Calculated properties

* (100) ordered In0.6Ga0.2Al0.2Sb surface (Imm2), 9.0 Å thick: vdW-DF3-opt1 (remark: doubtful: it includes the strain energy of another functional's geometry) surface energy 0.54 J/m^2
* Rb2PdBr4Cl2 (I4/mmm), (101) surface, 11.8 Å film: PBEsol surface energy 0.08 J/m^2
* Sc2HfCu (P4/mmm), (110) surface, 4.4 Å film: LDA (remark: doubtful: it includes the strain energy of another functional's geometry) surface energy 1.51 J/m^2
* ZnBi2O6 (zinc bismuth oxide) (P-31m), (11-20) slab, 8.2 Å thick: HSE06 surface energy 0.86 J/m^2
* Mg6Rh2Pd intermetallic (P-3m1), (0001) slab, 16.9 Å thick: r2SCAN+rVV10 (remark: doubtful: it includes the strain energy of another functional's geometry) surface energy 1.24 J/m^2
* Ag4Cu3Al intermetallic (R3m), (11-20) slab, 7.0 Å thick: r2SCAN+SOC (remark: doubtful: it includes the strain energy of another functional's geometry) surface energy 1.11 J/m^2
* NiCu5 intermetallic (C2/m), (100) slab, 15.0 Å thick: r2SCAN surface energy 1.82 J/m^2
* TiTaZnC (titanium tantalum zinc carbide) (R3m), (11-20) slab, 6.1 Å thick: r2SCAN surface energy 2.38 J/m^2
* CsSrBr3 (R-3), (10-11) surface, 13.4 Å film: BLYP (remark: doubtful: it includes the strain energy of another functional's geometry) surface energy 0.15 J/m^2
* CoPt2 (I4/mmm), (110) surface, 7.6 Å film: HSE06 (remark: doubtful: it includes the strain energy of another functional's geometry) surface energy 2.00 J/m^2
* (11-20) ordered Mg0.25Zn0.75S0.75Se0.25 surface (P3m1), 9.7 Å thick: MS1 (remark: doubtful: it includes the strain energy of another functional's geometry) surface energy 0.43 J/m^2
* (001) Sr2SiO4 surface (Fddd), 9.7 Å thick: HSE06 surface energy 0.74 J/m^2